First-principles data

Task: estimate the HSE06 ΔSCF result for an added O atom (bonded to 4 Ga at 1.98 to 2.11 Å; 1.5 Å into the GaN from the interface at the Ga face (0001) of GaN) at an N vacancy with added O (charge +1; 1.5 Å into the GaN from the interface at the Ga face (0001) of GaN) in a stack of (0001) GaN capped with Al₂O₃ (remark: atoms' shifts narrowly missed their lab check; one small model of the interface; the glass has partly ordered; includes this model's interface dipole).
Answer: ΔEB(O 1s) referenced to the average line position inside the a-Al₂O₃ layer without the defect 1.00 eV

Q: What does HSE06 ΔSCF on r2SCAN geometries give for an O atom (neighbours Zn at 1.86 Å (which has 4 O), In at 2.04 Å (6 O), In at 2.17 Å (5 O); 2.55 Å from the defect) at interstitial H (charge -1; as H on metal; nearest metals In at 1.9 Å, In at 2.0 Å, Zn at 2.8 Å, In at 2.9 Å and Zn at 3.1 Å) in amorphous In-Zn mixed oxide with a molar In-to-Zn ratio of 1:2 (remark: not checked against measurements; a learned potential made the glass; usually not the lowest form at this charge; without the cell's charged background, about 0.2 eV higher per unit of positive charge)?
A: The ΔBE(O 1s) relative to the O mean in the defect-free film is -0.55 eV.

Q: What does HSE06 ΔSCF on r2SCAN geometries give for an O atom (neighbours Ga at 1.92 Å (which has 4 O), In at 2.21 Å (5 O), In at 2.32 Å (5 O), In at 2.48 Å (6 O); 3.15 Å from the defect) at an O vacancy holding one H (charge +1; as H on metal; the missing O was bonded to 2 In and 2 Ga; nearest metals Ga at 1.9 Å, In at 2.3 Å, Ga at 2.4 Å, In at 2.5 Å and Ga at 3.4 Å) in amorphous In-Ga mixed oxide with a molar In-to-Ga ratio of 3:1 (remark: not checked against measurements; a learned potential made the glass; the structure isn't a minimum in HSE06; includes a lasting rearrangement of the glass; without the cell's charged background, about 0.2 eV higher per unit of positive charge)?
A: The ΔBE(O 1s) relative to the O mean in the defect-free film is 0.84 eV.

Task: estimate the HSE06 ΔSCF on r2SCAN geometries result for an O atom (neighbours Ga at 1.86 Å (which has 4 O), Ga at 1.91 Å (5 O), Zn at 1.94 Å (4 O)) in amorphous Ga-Zn mixed oxide with a molar Ga-to-Zn ratio of 1:2 (defect-free, quenched sample 6) (remark: not checked against measurements; a learned potential made the glass).
Answer: ΔBE(O 1s) relative to the O mean in the defect-free film 0.10 eV

Task: estimate the HSE06 ΔSCF on r2SCAN+rVV10 geometries result for an O atom (bonded to C and Ti, and to Al of the surface; O-C 1.45 Å, O-Ti 1.95 Å, O-surface Al 1.84 Å) of intact adsorbed Ti(OiPr)4 on amorphous Al₂O₃ bearing 7.2 OH groups per square nanometer (coverage 0.45 per nm²) (remark: not checked against measurements; one small patch, and a learned potential made the glass; the surface is metastable, as it has a lower form; a bond of the surface opens).
Answer: core-level O 1s binding-energy shift relative to O bonded to C and Ti in gaseous Ti(OiPr)4 1.13 eV

Task: estimate the HSE06 ΔSCF result for an O atom (bonded to 4 Zr at 2.13 to 2.27 Å; 2.3 Å from the defect's centre; 4.2 Å into the amorphous ZrO2 from the interface) at an O vacancy (charge 0; 5.5 Å into the amorphous ZrO2 from the interface) in a stack of a-ZrO₂/a-Al₂O₃ stack (remark: atoms' shifts narrowly missed their lab check; one small model of the interface).
Answer: ΔEB(O 1s) referenced to the average line position inside the a-ZrO₂ layer without the defect 0.20 eV

Task: estimate the HSE06 ΔSCF on r2SCAN geometries result for an O atom (of a hydroxyl; neighbours Zn at 2.02 Å (which has 5 O), In at 2.17 Å (5 O), In at 2.54 Å (6 O); H at 1.007 Å; 1.01 Å from the defect) at interstitial H (charge -1; as a hydroxyl; nearest metals Zn at 2.3 Å, In at 2.6 Å, Ga at 2.8 Å, In at 2.9 Å and Zn at 3.0 Å) in amorphous phase of In-Ga-Zn-O with 5:1:3 cation stoichiometry (remark: a learned potential made the glass; it may ionize in a larger cell; metals trap two of the electrons, and in HSE06 such forms are almost never as stable as charge +1; without the cell's charged background, about 0.2 eV higher per unit of positive charge).
Answer: ΔBE(O 1s) relative to the O mean in the defect-free film 0.97 eV

Q: What does HSE06 ΔSCF on r2SCAN geometries give for an O atom (neighbours Ga at 1.85 Å (which has 4 O), Zn at 2.03 Å (4 O), Zn at 2.04 Å (4 O), Zn at 2.07 Å (5 O)) in amorphous Ga-Zn mixed oxide with a molar Ga-to-Zn ratio of 1:1 (defect-free, quenched sample 8) (remark: not checked against measurements; a learned potential made the glass)?
A: The ΔBE(O 1s) relative to the O mean in the defect-free film is 0.05 eV.